With PBEsol, we obtain for ScAg2O4 in I41/a (-0.75% uniaxial strain along [001]) an energy relative to the unstrained cell of 0.421 meV/atom and a uniaxial stress, positive in tension of -1.535 GPa.
With Buckingham (force field), we obtain for anatase titanium dioxide in I41/amd (biaxially strained by -3% in the (001) plane) an energy relative to the unstrained cell of 28.73 meV/atom and a mean in-plane stress, positive in tension of -13.73 GPa.